O9Sr4Ta2 [P-3m1] | DFT-PBE | volumetric mass density 6.05 g/cm3 | energy relative to competing phases 67 meV/atom | cohesive energy per atom 6.33 eV/atom
TlMn3AlO8 [R3m] | r²SCAN+rVV10 | volumetric mass density 4.72 g/cm3 | energy relative to competing phases 44 meV/atom | cohesive energy per atom 5.17 eV/atom
LiSrAs [P63/mmc] | DFT-r2SCAN | volumetric mass density 3.95 g/cm3 | energy relative to competing phases -65 meV/atom | cohesive energy per atom 3.29 eV/atom
LaIr2 [Fd-3m] | DFT-PBE | volumetric mass density 15.00 g/cm3 | energy relative to competing phases -115 meV/atom | cohesive energy per atom 7.01 eV/atom | N(E_F) 0.37 per eV per atom